LDA predicts that a two-dimensional structure of Pd5SnSe2 [I4/mmm, No. 139] (1 layer) (remark: doubtful) has a near-Fermi-level density of states (DOS, window half-width ≈ 0.2 eV) of 0.482 states/eV per atom.
LDA gives the (110) surface plane of V3Al [P4/mmm, No. 123] (6.5 Å film) a work function of 5.02 eV.
PET-OMAD-S (machine-learned potential) gives Hf3ScZn2Al6 [R3m, No. 160] a bulk modulus K of 107 GPa.
LDA predicts that the (110) surface plane of Ag2SnTiS4 [Pmn21, No. 31] (10.5 Å film) has an E_vac − E_CBM of 4.36 eV.
r2SCAN+rVV10 gives HfRuPdGa [I-4m2, No. 119] an E_form of -0.71 eV/atom.
HSE predicts that Se_O (next to 2 Cu) in Sr2CuO3 [Immm, No. 71] (1 in 15) has a substitution energy E_sub of 3.38 eV.
MEAM (force field) predicts that TiPt7 [I4/mmm] has a polycrystalline shear modulus in the Voigt-Reuss-Hill approximation of 73.25 GPa, a polycrystalline Young's modulus (Hill) of 201.6 GPa, a ν_VRH of 0.376, an aggregate compressional wave velocity V_P of 4.365 km/s, a transverse elastic wave velocity in the polycrystal of 1.946 km/s and a Θ_D (elastic) of 264.1 K.
PET-OMat-S (machine-learned potential) gives the (110) surface of Y2CoAl [P4/mmm] (4.8 Å film) a surface formation energy of 1.00 J m⁻².
HSE gives TiW [R3, No. 146] (remark: doubtful: the average over energy may be far from the value at the Fermi level itself, and can even change the other way) a near-Fermi-level density of states (DOS, window half-width ≈ 0.4 eV) of 0.620 states/eV per atom.
SOGGA gives Mg5Zn4Al4 [I4/m, No. 87] a near-Fermi-level density of states (DOS, window half-width ≈ 0.4 eV) of 0.375 states/eV per atom.
r²SCAN predicts that the (100) surface plane of In2AsSb [P4/nmm, No. 129] (8.5 Å film) (remark: doubtful) has a near-Fermi-level density of states (DOS, window half-width ≈ 0.2 eV) of 0.334 states/eV per atom.
GGA-PBEsol gives a neutral Mo vacancy (site 1 of 5) in TaMo7N8 [Cm] (32-atom cell, from the pure elements) an E_form of 1.34 eV.